Computed values

a regular Si-Si bond with added H and OH near the interface of SiO2 on Si(001) (model 3) (1.6 Å into the Si from interface 1) was studied in HISS (remark: one site in one model; a lower structure may be missing; its depth differs with its charge; not checked against measurements), where its passivation reaction energy (negative if exothermic) exchanging atoms with H2 molecules and O2 molecules (Fermi level at mid-gap of Si) equals -2.97 eV and its passivation reaction energy (negative if exothermic) from H2O (Fermi level at mid-gap of Si) equals -0.21 eV.